DFT results

We ran DFT (LDA) on a two-dimensional crystal of monoclinic HfTiS4 (space group No. 12) (1 layer) and found that its E_vac − E_CBM is 5.86 eV.
When the (10-10) face of hexagonal Nb2Co3Sn (space group No. 194) (12.9 Å film) is calculated with r2SCAN+rVV10, the surface formation energy is 2.98 J/m².
We ran PBEsol+DMFT on the (110) surface of ScRhPtZn (space group F-43m) (4.4 Å film) and found that its largest screened d-shell local moment in the paramagnetic phase is 0.033 Bohr magnetons, its instantaneous d-shell moment (maximum over sites) is 1.106 Bohr magnetons and its mass enhancement factor is 1.044.
When tetragonal SrPtCuAs2 (space group No. 129) is calculated with DFT-PBEsol, the bulk modulus K is 99 GPa.
When Mg2Hg3SSe4 (space group Cm) is calculated with DFT-PBEsol, the reflectivity at 589 nm is 27.80 %, the index of refraction n for 589 nm light is 3.084, the optical constant k at λ = 589 nm is 0.637, the index of refraction n for 193 nm light is 2.153 and the optical constant k at λ = 193 nm is 1.638.
When tetragonal Fe3O4 (ferrosoferric oxide) (space group No. 141) is calculated with HISS, the electronic density of states near the Fermi level (within about 0.4 eV) is 0.168 states/eV per atom, the spin polarisation near the Fermi level is -100 % and the highest spin moment of any atom is 4.071 Bohr magnetons. Measurements on Fe3O4 (Fd-3m) find an ordered moment of 3.82 μB (single crystal, for Fe, 298 K, A (tetrahedral) site, 1.2% Ti, room temperature uncertain).
We ran DFT-PBEsol on a P atom occupying a S lattice site in rhombohedral Ac2SH4 (space group No. 166) (1 in 7) and found that its total magnetization of the cell is 0.926 Bohr magnetons and its highest spin moment of any atom is 0.424 Bohr magnetons.
We ran SCAN+rVV10 on a Ti atom occupying a Sr lattice site in tetragonal strontium hafnium oxide (space group No. 140) (1 in 8) and found that its total magnetization of the cell is 2.002 Bohr magnetons and its highest spin moment of any atom is 1.653 Bohr magnetons.
We ran DFT (LDA) on an Al atom occupying a Si lattice site in tetragonal CdSiAs2 (cadmium silicon diarsenide) (space group No. 115) (1 in 8) (remark: doubtful: it includes the strain energy of another functional's geometry) and found that its substitution energy E_sub is -0.99 eV.
We ran hybrid DFT (HSE06) on a Mg atom occupying a Mn lattice site in tetragonal NbVMn2 (space group No. 123) (6.25% Mg) and found that its electronic density of states near the Fermi level (within about 0.4 eV) is 0.300 states/eV per atom.
We ran rev-vdW-DF2 on the (110) surface of Nb2MoZn (space group P4/mmm) (6.9 Å film) (remark: doubtful: it includes the strain energy of another functional's geometry) and found that its surface formation energy is 2.44 J/m².
When the (110) face of Heusler GdCu2In (4.6 Å film) is calculated with DFT-PBEsol, the net magnetization is 1.80 μ_B/atom.
We ran DFT-PBEsol on the (10-10) face of rhombohedral ScZr3Ru4 (space group No. 166) (6.6 Å film) and found that its surface formation energy is 2.59 J/m².
When MgZn5S3Se3 (space group Cm) is calculated with MS2, the computed largest Eg near the Fermi energy is 2.155 eV and the computed energy gap between occupied and unoccupied states is 2.155 eV.
We ran DFT-PBEsol on the (110) face of cubic HfMnIrRh (space group No. 216) (4.4 Å film) and found that its electronic density of states near the Fermi level (within about 0.2 eV) is 0.774 states/eV per atom, its spin polarisation near the Fermi level is 12.04 % and its highest spin moment of any atom is 3.723 Bohr magnetons.
We ran hybrid DFT (HSE06) on the (010) surface of Sn5Se6 (space group C2/m) (18.4 Å film) and found that its work function φ is 4.75 eV.